Simulation summary

Q: What does r²SCAN give for the (011) surface of NdMg₅Ni (#63) (spin polarisation off)?
A: The surface energy is 1.02 J/m2.

Task: estimate the r²SCAN+rVV10 result for the (116) surface of chalcopyrite MgSiAs₂ (#122).
Answer: surface energy 0.97 J/m2